Computed values

We ran r²SCAN ΔSCF on r²SCAN+rVV10 geometries on a Zr atom (in C5H6OZr; bonded to O and 5 C, and to 3 O of the surface) of the adsorbed product of the step (O)2Zr(C5H5)(NMe2)* + H2O → (O)2Zr(C5H5)(OH)* + HNMe2 (earlier: ZrCp(NMe2)3 binds at O-H and loses NMe2 as HNMe2, then the grafted group loses NMe2 as HNMe2 to another O-H) on hydroxylated monoclinic ZrO2(-111), with 4.5 bridging OH per nm² (coverage 0.75 per nm²) (remark: its lab check passed, but had no case like this; its calibration, in a metal, may not carry over; the product may have lower forms; less sure for a transition metal in a compound) and found that its EB(Zr 3d5/2) (adsorbate-free surface E_vac = 0, calibrated to one experimental line) is 185.85 eV.